Calculated properties

Q: What does transition-state theory on rev-vdW-DF2//r2SCAN+rVV10 give for the reaction Hf(NMe2)4 → HfC8H24N4(H)* (in which the surface's O-H bond parts, with what it took from the surface in brackets; Hf(NMe2)4 = tetrakis(dimethylamido)hafnium) at a full inhibitor layer of FC6H4NH2 (bound by FC6H4NH2 + OH* → C6H5NF* + H2O; 3.3 per nm²) on amorphous HfO2 with 6.7 OH per nm² (1.19 nm² cell, gas at 10 Pa) (remark: not checked against measurements; one patch of a glass that a learned potential made; the product can fall back, so it assumes a further step that takes 1 s; with estimated vibrations)?
A: The log10 of the net turnover frequency in s⁻¹ at 150 °C, neglecting competing reactions is -14.5, the log10 of the net turnover frequency in s⁻¹ at 250 °C, neglecting competing reactions is -15.7 and the log10 of the net turnover frequency in s⁻¹ at 350 °C, neglecting competing reactions is -16.5.

Task: estimate the transition-state theory on optB88-vdW//r2SCAN+rVV10 result for the reaction O-H* + Ru(EtCp)2 → O-Ru(EtCp)* + EtCpH (Ru(EtCp)2 = bis(ethylcyclopentadienyl)ruthenium) at a full inhibitor layer of tris(dimethylamino)(methyl)silane (bound by SiMe(NMe2)3 + H* → SiC5H15N2* + C2H7N; 1.4 per nm²), less one molecule per cell, on amorphous SiO₂ surface with an OH density of 4.1 nm⁻² (1.45 nm² cell, gas at 10 Pa) (remark: not checked against measurements; one patch of a glass that a learned potential made; the slab has a lower form; with estimated vibrations).
Answer: log10 of the net turnover frequency in s⁻¹ at 350 °C, neglecting competing reactions -6.4